DFT results

compound; symmetry; case; functional; remark; result
Nb2YBa3O9; P-3m1, no. 164; neutral V(Ba) center (site 2 of 2), 30 atoms per supercell, pure elements as reference; HSE06; doubtful: it includes the strain energy of another functional's geometry; formation energy 2.0 eV
epsilon-Al8Fe5; -; Pd(Fe) center (12-fold site), on 1 of 10 sublattice sites; rMS-RPBEl; -; "density of states within about 0.4 eV of the Fermi level 0.410 states/eV per atom; spin polarisation near the Fermi level -45.33 %; net spin moment of the cell 14.14 μB; largest spin moment on one atom 2.093 μB"
Zn6TiZr5; Cmmm, no. 65; -; r2SCAN+rVV10; -; formation energy -0.3 eV/atom
VCsI3(10-10) surface; P63/mmc, no. 194; thickness t = 20.7 Å; HSE06; not the ground state; electron affinity 1.7 eV